Simulation summary

sodium lanthanum tungstate [I-4, #82], +3% [001] uniaxial strain, lateral dimensions fixed
functional: r2SCAN+rVV10
hole effective mass (harmonic mean over directions): 2.627 m0

CdZnTe2 [P3m1]
functional: GLLB-SC
hole effective mass (harmonic mean over directions): 0.235 m0